- trigonal Sc3Au2Cu (space group P-3m1): MACE-MPA-0 (machine-learned potential) ΔE_f -0.63 eV/atom
- orthorhombic NbHf2TaSi4 (space group Pmmm): r²SCAN+rVV10 (remark: doubtful: it includes the strain energy of another functional's geometry) ΔE_f -0.37 eV/atom